Calculations on Zn2AsN3 in Cmc21 with DD-RSH-CAM with spin-orbit coupling yield a calculated excess of the least direct gap over the band gap by DD-RSH-CAM of 0.10 eV. With DD-RSH-CAM, we obtain for hexagonal magnesium boron nitride a calculated excess of the least direct gap over the band gap by DD-RSH-CAM of 0.00 eV. Calculations on baddeleyite-type niobium oxynitride with DD-RSH-CAM with spin-orbit coupling yield a calculated excess of the least direct gap over the band gap by DD-RSH-CAM of 0.14 eV. With DD-RSH-CAM with spin-orbit coupling, we obtain for BaY2F8 in C2/m a calculated excess of the least direct gap over the band gap by DD-RSH-CAM of 0.04 eV. Calculations on ilmenite-type sodium bismuthate with DD-RSH-CAM with spin-orbit coupling yield a calculated excess of the least direct gap over the band gap by DD-RSH-CAM of 0.08 eV. Calculations on rhombohedral AlInZn₃O₆ in R3m, no. 160 with DD-RSH-CAM with spin-orbit coupling yield a calculated excess of the least direct gap over the band gap by DD-RSH-CAM of 0.00 eV. Calculations on trigonal Hf₂CN₄ in P3̄m1, no. 164 with DD-RSH-CAM with spin-orbit coupling yield a calculated excess of the least direct gap over the band gap by DD-RSH-CAM of 0.32 eV. Calculations on orthorhombic Ag₃PSe₄ in Pmn2₁, no. 31 with DD-RSH-CAM with spin-orbit coupling yield a calculated excess of the least direct gap over the band gap by DD-RSH-CAM of 0.13 eV. With DD-RSH-CAM with spin-orbit coupling, we obtain for Mg4Te3Se in P-4m2 a calculated excess of the least direct gap over the band gap by DD-RSH-CAM of 0.00 eV. With DD-RSH-CAM with spin-orbit coupling, we obtain for trigonal GaCaGeH in P3m1, no. 156 a calculated excess of the least direct gap over the band gap by DD-RSH-CAM of 0.99 eV. Calculations on monoclinic ZnAg₂SiO₄ in Pc, no. 7 with DD-RSH-CAM with spin-orbit coupling yield a calculated excess of the least direct gap over the band gap by DD-RSH-CAM of 0.07 eV. Calculations on monoclinic Y₂O₄ in C2/m, no. 12 with DD-RSH-CAM with spin-orbit coupling yield a calculated excess of the least direct gap over the band gap by DD-RSH-CAM of 0.13 eV. Calculations on monoclinic ZnCu₂SiSeS₃ in Cm, no. 8 with DD-RSH-CAM with spin-orbit coupling yield a calculated excess of the least direct gap over the band gap by DD-RSH-CAM of 0.00 eV. Calculations on orthorhombic Au₂SrSiSe₄ in C222₁, no. 20 with DD-RSH-CAM with spin-orbit coupling yield a calculated excess of the least direct gap over the band gap by DD-RSH-CAM of 0.36 eV. With DD-RSH-CAM with spin-orbit coupling, we obtain for sulvanite Cu3NbS4 in P-43m a calculated excess of the least direct gap over the band gap by DD-RSH-CAM of 0.55 eV. With DD-RSH-CAM with spin-orbit coupling, we obtain for Cu3ScSe3 in R-3 a calculated excess of the least direct gap over the band gap by DD-RSH-CAM of 0.22 eV.